{"compound": "hydroxyl-terminated monoclinic HfO2(-111) with 2.3 terminal and 2.3 bridged OH per nm²", "system": "band of the O-H stretch of hydrogen-bonded OH bonded to two Hf (2 modes per cell) at the reacting site before the step O-H* + MoF6 → O-MoF5* + HF, 1.3 nm² cell", "method": "rev-vdW-DF2", "remark": "not checked against measurements; other bonds also changed, which the equation doesn't show", "infrared band strength per cell for out-of-plane polarisation [km/mol]": 73}
{"compound": "the transition state of the gas-phase protolysis SiH2Cl2 + HBr → SiHBrCl2 + H2", "system": "singlet path", "method": "ωB97X-D3(BJ)", "r_Si–H (breaking bond) [Å]": 1.68, "Mayer bond order of the scissile silicon–hydrogen bond": 0.44, "r_H–Br (breaking bond) [Å]": 1.84, "Mayer bond order of the scissile hydrogen–bromine bond": 0.28, "interatomic distance R(Si-Br) of the incipient bond [Å]": 2.61, "Mayer bond order of the developing silicon–bromine bond": 0.64}
{"compound": "hydroxylated monoclinic ZrO2(-111), with 4.5 bridging OH per nm²", "system": "C atom (bonded to 2 H, C and Zn) of intact adsorbed ZnEt2, coverage 0.75 per nm²", "method": "PBEsol ΔSCF on r2SCAN+rVV10 geometries", "remark": "not checked against measurements; a bond of the surface opens", "C 1s binding energy shift referenced to C bonded to 2 H, C and Zn in gaseous diethylzinc [eV]": -1.51}
{"compound": "osmium", "space_group": "P63/mmc, hexagonal", "system": "Sb impurity", "method": "optB86b-vdW on r2SCAN geometries", "remark": "the same calculation in r2SCAN missed its lab check on differences between solutes", "Q_vac (equilibrium, from the most stable site) [eV]": 5.70}
{"compound": "amorphous In-Ga oxide (In:Ga = 1:1)", "system": "Ga atom (neighbours O at 1.84, 1.88 and 1.90 Å; H at 1.54 Å; nearest metal In at 3.02 Å; 1.54 Å from the defect) at an O vacancy with one H 3.7 Å away (charge -1; as H on metal; the missing O was bonded to 1 In and 2 Ga; the metals nearest to the vacant site are In at 1.5 Å, In at 2.0 Å, In at 2.4 Å, In at 3.3 Å and Ga at 3.3 Å)", "method": "LAK on r2SCAN geometries", "remark": "such values missed their lab check; a learned potential made the glass; it may ionize in a larger cell; metals trap two of the electrons, and in HSE06 such forms are almost never as stable as charge +1", "C_Q(⁷¹Ga) [MHz]": -31.8, "asymmetry parameter η of the electric field gradient tensor": 0.09}
{"compound": "indium phosphide", "system": "complex formed by substitutional O on the P site and substitutional C on the P site, charge 0", "method": "DFT (r2SCAN)", "QTAIM charge of a single P atom 4.5 Å away from the defect centre [e]": -0.83, "mean Bader charge on 3 P atoms at 5.4 Å from the defect centre [e]": -0.83, "QTAIM charge of a single In atom 6.1 Å away from the defect centre [e]": 0.82, "QTAIM charge of a single P atom 6.1 Å away from the defect centre [e]": -0.83}
{"compound": "HfSiO4", "space_group": "I41/amd", "system": "Pd on Si's site", "method": "DFT (r2SCAN)", "remark": "the spin is unsure", "number of singly occupied orbitals in the -4 charge state": 0.0, "Pd local moment for q = +1 (PAW sphere) [Bohr magnetons]": 0.38, "Pd local moment for q = -1 (PAW sphere) [Bohr magnetons]": 0.56, "Pd local moment for q = -3 (PAW sphere) [Bohr magnetons]": 0.68}
{"compound": "OH/H-terminated Si(100)-(2×1) (one of each per dimer, all OH on the same side of the dimer row)", "system": "band of the antisymmetric deformation of CH3 bonded to Si (6 modes per cell) at the reacting site after the step O-H* + SiMe3(NMe2) → O-SiMe3* + HNMe2, 1.2 nm² cell", "method": "r2SCAN+rVV10", "remark": "not checked against measurements; the product may have lower forms", "infrared band strength per cell for out-of-plane polarisation [km/mol]": 7.0}
{"compound": "Pca2₁ HfO2 with 6.25% Y on cation sites, compensated by vacancies on 1.56% of O sites", "system": "(111) film at -2% biaxial strain, one quasi-random Hf30Y2O63 cell", "method": "r2SCAN+rVV10", "avg. polar displacement of anions vs. ideal fluorite lattice sites [Å]": 0.280}
{"compound": "InAl3P4", "space_group": "P-43m, cubic", "system": "substitutional Cr on the Al site, an ordered alloy", "method": "DFT (r2SCAN)", "closest chromium–phosphorus distance, charge state -2 [Å]": 2.43, "Cr displacement from the ideal lattice site, charge state -2 [Å]": 0.01}
{"compound": "bilayer of H-WSeTe (Se-W-Te from the bottom) on H-WSeTe (Te-W-Se from the bottom) midway between AbA BcB and AbA CaC stacking", "system": "sites lettered from the bottom, anions in capitals", "method": "r2SCAN+rVV10", "remark": "not checked against measurements", "relative energy with respect to AbA BcB stacking [meV per unit cell]": 17.41, "vdW gap d_vdW (atomic plane to atomic plane) [Å]": 3.314}
{"compound": "isolated Ti adatom on strained Mo(110) (in-plane εxx = εyy = −1.5%)", "method": "DFT (PBEsol)", "remark": "not checked against measurements", "Ed (hopping, easiest direction) [eV]": 0.305}
{"compound": "the gas-phase ligand exchange W(CH3)2F4 + Al(CH3)3 → W(CH3)3F3 + Al(CH3)2F", "method": "ωB97X-D3(BJ)", "R_W–F (reacting bond in reactant 1) [Å]": 1.88, "BO_Mayer(W–F) of the reacting bond in reactant 1": 1.00, "W partial charge in the first reactant (Hirshfeld scheme) [e]": 0.84, "length of the reacting Al–C bond in the second reactant [Å]": 1.96, "Mayer bond order in reactant 2 of the Al–C bond involved in the reaction": 1.05, "Hirshfeld charge of the aluminum atom in the second reactant [e]": 0.59}
{"compound": "O interstitial near the interfaces of HfO2 on SiO2 on Si(110)", "system": "2.3 Å into the amorphous HfO2 from interface 3, the second interface of SiO2 with HfO2, bonded to 3 Hf + 1 O at charge 0, bonded to 2 Hf at charge -2", "method": "TASK", "remark": "one site in one model; one charge is only metastable; not converged with the cell's size; the same calculation in HSE06 missed its lab check", "thermodynamic charge-state transition energy (0/-2) from the top of the silicon valence band [eV]": -1.12}
{"compound": "corundum-type gallium(III) oxide", "system": "substitutional Ca on the Ga site", "method": "DD-RSH-CAM", "remark": "this charge state isn't settled", "closest calcium–oxygen distance, charge state +3 [Å]": 2.11, "Ca displacement from the ideal lattice site, charge state +3 [Å]": 0.26}
{"compound": "CH3OH* → CH2OH* + H* on Ru(0001) with 0.6 p-cymene molecules per nm² preadsorbed", "system": "1.59 nm² cell, cymene: p-cymene", "method": "harmonic transition-state theory on RPBE//rev-vdW-DF2", "log10(kf/s⁻¹) at 200 °C": 4.4, "log10(kf/s⁻¹) at 300 °C": 5.8, "log10(kf/s⁻¹) at 400 °C": 6.7, "log10 of the reverse reaction rate per site in s⁻¹ at unit coverages and 300 °C": 6.3}
{"compound": "regular aluminum–oxygen bond near the interface of amorphous Al2O3 on monolayer WSe2", "system": "1.8 Å into the amorphous Al2O3 from interface 1, total charge 0, reaction: among the atoms of Al-O + HF, a step that breaks Al-O and O-H and forms Al-F and O-H", "method": "HSE06+D3(BJ)", "remark": "one path at one site in one model; an end point may not be fully relaxed; may include a change elsewhere in the stack; not checked against measurements", "ΔE = E_final − E_initial [eV]": 0.67}
{"compound": "amorphous GaZnO_x (Ga/Zn = 5/1)", "system": "O atom (of a hydroxyl; neighbours Ga at 1.94 Å (which has 3 O), Ga at 2.03 Å (6 O), Zn at 2.10 Å (5 O); H at 1.019 Å; 1.02 Å from the defect) at interstitial H (charge -1; as a hydroxyl; nearest metals Zn at 2.5 Å, Ga at 2.5 Å, Ga at 2.6 Å, Ga at 2.6 Å and Ga at 2.8 Å)", "method": "HSE06 on r2SCAN geometries", "remark": "such values missed their lab check; a learned potential made the glass; metals trap two of the electrons", "¹⁷O NMR quadrupolar coupling parameter C_Q [MHz]": 4.35, "asymmetry parameter η of the electric field gradient tensor": 0.57}
{"compound": "(Y, Ta):Hf0.5Zr0.5O2, antipolar orthorhombic Pbca, Y/(all cations) = 6.25%, Ta/(all cations) = 6.25%", "system": "clamped to the polar phase's (001) plane at +2% biaxial strain, in its own lowest orientation, one quasi-random Hf14Zr14Y2Ta2O64 cell", "method": "DFT (PBEsol)", "remark": "not checked against measurements", "shortest lattice parameter of the pseudocubic cell [Å]": 4.936, "intermediate pseudocubic lattice parameter [Å]": 5.145, "longest pseudocubic lattice parameter [Å]": 5.352}
{"compound": "aqueous oxidation of the Si-Sb bond of SiH2(OH)-SbH2 (a cluster model of antimony-doped silicon) by H2O2 with F⁻", "system": "3 further explicit waters, etchant at 1 mol/L, its parts already together, multistep oxidation", "method": "ωB97M-V/SMD//B3LYP-D4", "remark": "this method missed its lab check; the vibrations don't confirm a saddle", "free energy of the second transition state (Si–Sb bond breaking) relative to the isolated reactants at 25 °C [kJ mol⁻¹]": 53.4}
{"compound": "Ni–ligand bond scission in Ni(CH3C(O)CHC(CH2)O)* forming Ni* and CH3C(O)CHC(CH2)O* on Ni2Al3(10-11) with Al termination", "method": "optB88-vdW//rev-vdW-DF2", "remark": "the same calculation in rev-vdW-DF2 missed its lab check; the saddle is mainly another motion than the bond's breaking", "intrinsic activation energy of the surface step, from the adsorbed reactant [eV]": 0.85}
{"compound": "sinoite (disilicon dinitride oxide)", "system": "substitutional Ti on the Si site, net spin 2 μB at charge -2 and 1 μB at charge -3, in a metastable form at charge -2", "method": "DFT (r2SCAN)", "remark": "one charge is never the lowest (negative U); a lower electronic state was found; such values missed their lab check", "full width at half maximum of the emission band at 0 K for electron capture at charge -2 [eV]": 0.68, "PL band width W(0 K) for hole capture by the -3 state [eV]": 0.59}
{"compound": "oxygen vacancy with added NH near the interface of amorphous Al2O3 on β-Ga2O3(-201)", "system": "1.1 Å into the amorphous Al2O3 from interface 1", "method": "DFT (r2SCAN)", "remark": "one site in one model; not checked against measurements", "BE relative to a free NH radical (positive = bound), charge state 0 initial and final [eV]": 7.34, "binding energy (positive if bound) relative to a free NH radical (Fermi level at the CBM of β-Ga2O3) [eV]": 7.34}
{"compound": "palladium silicide", "space_group": "P-62m, hexagonal", "system": "vacancy-mediated Mo diffusion, on Pd's site, paired with a vacancy of Pd", "method": "DFT (r2SCAN)", "remark": "this method missed its lab check", "Q at fixed vacancy concentration [eV]": 1.34}